{"compound": "Sr3Hf2TiO9", "space_group": "P-3m1", "method": "r2SCAN", "density-of-states mass of conduction electrons [mₑ]": 2.2, "conduction band effective density of states Nc at room temperature [cm^-3]": 8.4e+19, "energy separation to the next conduction band [eV]": 0.00, "effective hole mass [mₑ]": 2.0, "hole DOS mass mdh [mₑ]": 5.4, "VB effective density of states at room temperature [cm^-3]": 3.2e+20}
{"compound": "Cs2ScI5", "space_group": "I4mm", "method": "r²SCAN+rVV10", "density-of-states mass of conduction electrons [mₑ]": 5.8, "conduction band effective density of states Nc at room temperature [cm^-3]": 3.5e+20, "energy separation to the next conduction band [eV]": 0.07, "effective hole mass [mₑ]": 1.5, "hole DOS mass mdh [mₑ]": 3.8, "VB effective density of states at room temperature [cm^-3]": 1.9e+20}
{"compound": "C30H48O2", "space_group": "P-1", "method": "r²SCAN+rVV10", "density-of-states mass of conduction electrons [mₑ]": 7.0, "conduction band effective density of states Nc at room temperature [cm^-3]": 4.7e+20, "energy separation to the next conduction band [eV]": 0.33, "effective hole mass [mₑ]": 6.4, "hole DOS mass mdh [mₑ]": 6.8, "VB effective density of states at room temperature [cm^-3]": 4.4e+20}
{"compound": "Rb2AuF5", "space_group": "P4/mmm", "method": "r2SCAN", "density-of-states mass of conduction electrons [mₑ]": 5.1, "conduction band effective density of states Nc at room temperature [cm^-3]": 2.9e+20, "energy separation to the next conduction band [eV]": 4.30, "effective hole mass [mₑ]": 1.1, "hole DOS mass mdh [mₑ]": 5.1, "VB effective density of states at room temperature [cm^-3]": 2.9e+20}
{"compound": "Pb2GeF8", "space_group": "C2/m", "method": "r2SCAN", "density-of-states mass of conduction electrons [mₑ]": 1.8, "conduction band effective density of states Nc at room temperature [cm^-3]": 5.8e+19, "energy separation to the next conduction band [eV]": 1.17, "effective hole mass [mₑ]": 2.6, "hole DOS mass mdh [mₑ]": 6.1, "VB effective density of states at room temperature [cm^-3]": 3.8e+20}
{"compound": "KAg2LaCl6", "space_group": "R3", "method": "r²SCAN+rVV10", "density-of-states mass of conduction electrons [mₑ]": 0.57, "conduction band effective density of states Nc at room temperature [cm^-3]": 1.1e+19, "energy separation to the next conduction band [eV]": 0.28, "effective hole mass [mₑ]": 1.4, "hole DOS mass mdh [mₑ]": 6.5, "VB effective density of states at room temperature [cm^-3]": 4.2e+20}
{"compound": "EuCm3(PO4)4", "space_group": "Cm", "method": "r2SCAN", "density-of-states mass of conduction electrons [mₑ]": 17, "conduction band effective density of states Nc at room temperature [cm^-3]": 1.7e+21, "energy difference from the first conduction band to the next with the same spin [eV]": 4.35, "energy distance to the bottom of the conduction band of opposite spin [eV]": 3.93, "effective hole mass [mₑ]": 22, "hole DOS mass mdh [mₑ]": 14}
{"compound": "CsNp2Cl6", "space_group": "C2/m", "method": "r²SCAN+rVV10", "density-of-states mass of conduction electrons [mₑ]": 11, "conduction band effective density of states Nc at room temperature [cm^-3]": 8.8e+20, "energy difference from the first conduction band to the next with the same spin [eV]": 0.19, "energy distance to the bottom of the conduction band of opposite spin [eV]": 0.86, "effective hole mass [mₑ]": 5.6, "hole DOS mass mdh [mₑ]": 3.5}
{"compound": "hexagonal perovskite Ba3ZnRu2O9", "method": "r2SCAN", "density-of-states mass of conduction electrons [mₑ]": 7.4, "conduction band effective density of states Nc at room temperature [cm^-3]": 5.1e+20, "energy difference from the first conduction band to the next with the same spin [eV]": 0.00, "effective hole mass [mₑ]": 5.9, "hole DOS mass mdh [mₑ]": 9.3, "VB effective density of states at room temperature [cm^-3]": 7.1e+20}
{"compound": "Cs3Ca2CdCl9", "space_group": "P-3m1", "method": "r²SCAN+rVV10", "density-of-states mass of conduction electrons [mₑ]": 0.69, "conduction band effective density of states Nc at room temperature [cm^-3]": 1.4e+19, "energy separation to the next conduction band [eV]": 1.18, "effective hole mass [mₑ]": 2.4, "hole DOS mass mdh [mₑ]": 8.6, "VB effective density of states at room temperature [cm^-3]": 6.4e+20}
{"compound": "Y2Pd2O7", "space_group": "Fd-3m", "method": "r2SCAN", "density-of-states mass of conduction electrons [mₑ]": 1.8, "conduction band effective density of states Nc at room temperature [cm^-3]": 6.3e+19, "energy separation to the next conduction band [eV]": 0.00, "effective hole mass [mₑ]": 2.1, "hole DOS mass mdh [mₑ]": 6.3, "VB effective density of states at room temperature [cm^-3]": 3.9e+20}
{"compound": "Rb6AuBr5", "space_group": "C2/m", "method": "r²SCAN+rVV10", "density-of-states mass of conduction electrons [mₑ]": 1.7, "conduction band effective density of states Nc at room temperature [cm^-3]": 5.5e+19, "energy separation to the next conduction band [eV]": 0.27, "effective hole mass [mₑ]": 13, "hole DOS mass mdh [mₑ]": 13, "VB effective density of states at room temperature [cm^-3]": 1.2e+21}
{"compound": "Na4ZnP6O18·6H2O", "space_group": "P-1", "method": "r2SCAN", "density-of-states mass of conduction electrons [mₑ]": 0.53, "conduction band effective density of states Nc at room temperature [cm^-3]": 9.7e+18, "energy separation to the next conduction band [eV]": 2.02, "effective hole mass [mₑ]": 33, "hole DOS mass mdh [mₑ]": 13, "VB effective density of states at room temperature [cm^-3]": 1.2e+21}
{"compound": "RbH2Cl", "space_group": "Pmmn", "method": "r²SCAN+rVV10", "density-of-states mass of conduction electrons [mₑ]": 1.4, "conduction band effective density of states Nc at room temperature [cm^-3]": 4e+19, "energy separation to the next conduction band [eV]": 0.00, "effective hole mass [mₑ]": 4.9, "hole DOS mass mdh [mₑ]": 8.8, "VB effective density of states at room temperature [cm^-3]": 6.5e+20}
{"compound": "YSi4B18C", "space_group": "C2/m", "method": "r2SCAN", "density-of-states mass of conduction electrons [mₑ]": 0.83, "conduction band effective density of states Nc at room temperature [cm^-3]": 1.9e+19, "energy separation to the next conduction band [eV]": 0.00, "effective hole mass [mₑ]": 0.90, "hole DOS mass mdh [mₑ]": 3.1, "VB effective density of states at room temperature [cm^-3]": 1.4e+20}
{"compound": "La4NiAl3O12", "space_group": "I4/mmm", "method": "r²SCAN+U", "density-of-states mass of conduction electrons [mₑ]": 5.0, "conduction band effective density of states Nc at room temperature [cm^-3]": 2.8e+20, "energy difference from the first conduction band to the next with the same spin [eV]": 1.51, "effective hole mass [mₑ]": 2.2, "hole DOS mass mdh [mₑ]": 3.2, "VB effective density of states at room temperature [cm^-3]": 1.5e+20}
{"compound": "Na3CePr2S6", "space_group": "C2/m", "method": "r²SCAN+rVV10", "density-of-states mass of conduction electrons [mₑ]": 0.98, "conduction band effective density of states Nc at room temperature [cm^-3]": 2.4e+19, "energy difference from the first conduction band to the next with the same spin [eV]": 0.22, "energy distance to the bottom of the conduction band of opposite spin [eV]": 0.06, "hole DOS mass mdh [mₑ]": 19, "VB effective density of states at room temperature [cm^-3]": 2.1e+21}
{"compound": "Mg2HfSnN4", "space_group": "P2/m", "method": "r2SCAN", "density-of-states mass of conduction electrons [mₑ]": 0.70, "conduction band effective density of states Nc at room temperature [cm^-3]": 1.5e+19, "energy separation to the next conduction band [eV]": 0.42, "effective hole mass [mₑ]": 1.0, "hole DOS mass mdh [mₑ]": 2.6, "VB effective density of states at room temperature [cm^-3]": 1e+20}
{"compound": "Na3PdIn2O6", "space_group": "C2/m", "method": "r2SCAN", "density-of-states mass of conduction electrons [mₑ]": 5.2, "conduction band effective density of states Nc at room temperature [cm^-3]": 3e+20, "energy difference from the first conduction band to the next with the same spin [eV]": 0.34, "effective hole mass [mₑ]": 8.3, "hole DOS mass mdh [mₑ]": 6.4, "VB effective density of states at room temperature [cm^-3]": 4.1e+20}
{"compound": "Cs2Mg(SeO3)2", "space_group": "R-3m", "method": "r2SCAN", "density-of-states mass of conduction electrons [mₑ]": 10, "conduction band effective density of states Nc at room temperature [cm^-3]": 8.2e+20, "energy separation to the next conduction band [eV]": 0.21, "effective hole mass [mₑ]": 8.5, "hole DOS mass mdh [mₑ]": 24, "VB effective density of states at room temperature [cm^-3]": 3e+21}
{"compound": "K2Li2PuO4", "space_group": "C2/m", "method": "r2SCAN", "density-of-states mass of conduction electrons [mₑ]": 17, "conduction band effective density of states Nc at room temperature [cm^-3]": 1.7e+21, "energy difference from the first conduction band to the next with the same spin [eV]": 0.01, "effective hole mass [mₑ]": 24, "hole DOS mass mdh [mₑ]": 20, "VB effective density of states at room temperature [cm^-3]": 2.3e+21}
{"compound": "ordered K1.5Na0.5WO4", "space_group": "C2/c", "method": "r2SCAN", "density-of-states mass of conduction electrons [mₑ]": 2.5, "conduction band effective density of states Nc at room temperature [cm^-3]": 9.7e+19, "energy separation to the next conduction band [eV]": 0.09, "effective hole mass [mₑ]": 13, "hole DOS mass mdh [mₑ]": 19, "VB effective density of states at room temperature [cm^-3]": 2e+21}
{"compound": "BaCeTcN4", "space_group": "P2_1/m", "method": "r2SCAN", "density-of-states mass of conduction electrons [mₑ]": 2.7, "conduction band effective density of states Nc at room temperature [cm^-3]": 1.1e+20, "energy difference from the first conduction band to the next with the same spin [eV]": 0.19, "effective hole mass [mₑ]": 15, "hole DOS mass mdh [mₑ]": 10, "VB effective density of states at room temperature [cm^-3]": 8.2e+20}
{"compound": "FrNdSe2", "space_group": "R-3m", "method": "r²SCAN+rVV10", "density-of-states mass of conduction electrons [mₑ]": 1.2, "conduction band effective density of states Nc at room temperature [cm^-3]": 3.2e+19, "energy separation to the next conduction band [eV]": 2.09, "effective hole mass [mₑ]": 0.86, "hole DOS mass mdh [mₑ]": 1.7, "VB effective density of states at room temperature [cm^-3]": 5.7e+19}